## LaLuO3 (P-6m2)
DFT (PBEsol) results
elastic constant C13: 52.82 GPa
elastic constant C33: 333.6 GPa
elastic constant C44: 31.52 GPa
Poisson's ratio (Hill average): 0.341
longitudinal speed of sound in a polycrystal: 5.150 km/s
transverse speed of sound in a polycrystal: 2.530 km/s

## Ca2Mg2AsS2Cl (Imm2)
vdW-DF3-opt1 results
hole mass (harmonic mean over directions): 0.537 m_e

## BeZnS2 (P-4m2)
GLLB-SC results
hole mass (harmonic mean over directions): 0.482 m_e

## MgTiRhGa (F-43m)
DFT (PBEsol) results
mean electron mass: 1.60 electron masses

## CdZnSSe (R3m)
DFT-LDA results
remark: doubtful: it includes the strain energy of another functional's geometry
energy of formation: -0.64 eV per atom

## ZnCuSi (F-43m)
DFT (PBEsol) results
remark: without LO-TO splitting
top optical phonon: 305 cm⁻¹

## dhcp Pd (P63/mmc), +0.8% uniaxial strain along [11-20]
DFT-LDA results
density of states within about 0.2 eV of the Fermi level: 2.217 states/eV per atom
mean Fermi velocity: 2.332 10⁵ m/s

## Ge5C3 (R3m)
DFT (r2SCAN) results
density of states within about 0.2 eV of the Fermi level: 0.172 states/eV per atom